Calculated properties

crystal	space group	case	theory	electron affinity [eV]
Li$_{2}$ClF	P4/mmm, tetragonal	(110)-oriented surface, slab thickness = 11.8 Å	DFT-LDA	1.3